Fe2Te3 (C2/m) / r²SCAN+rVV10 / density: 7.10 g/cm³ / energy above competing phases: 95 meV/atom / cohesive energy: 3.48 eV/atom / states at Fermi level: 0.59 per eV per atom
LiTmTa5 (P4mm, No. 99) / r2SCAN / density: 12.82 g/cm³ / energy above competing phases: 46 meV/atom / states at Fermi level: 1.15 per eV per atom
Zn2MoO5 (P2_1/c, No. 14) / r2SCAN / density: 4.99 g/cm³ / energy above competing phases: 76 meV/atom / cohesive energy: 4.67 eV/atom
cobalt monosilicide (P2_1/c, No. 14) / r2SCAN / density: 6.87 g/cm³ / energy above competing phases: 18 meV/atom / cohesive energy: 5.14 eV/atom / states at Fermi level: 0.23 per eV per atom; vs observed: CoSi (B20, P213): density 6.5 g/cm³
TiTaO3 (P1) / r²SCAN+U / density: 7.83 g/cm³ / energy above competing phases: 61 meV/atom / states at Fermi level: 0.14 per eV per atom
Bi4Fe2O9 (C2) / r²SCAN+rVV10 / density: 7.98 g/cm³ / cohesive energy: 4.45 eV/atom
manganese mononitride (P6_3/mmc, No. 194) / r²SCAN+rVV10 / density: 6.24 g/cm³ / energy above competing phases: 234 meV/atom / cohesive energy: 4.56 eV/atom / states at Fermi level: 0.18 per eV per atom
CaPd2O2(SeO4) (P-1) / r2SCAN / density: 5.00 g/cm³ / energy above competing phases: 61 meV/atom / cohesive energy: 4.25 eV/atom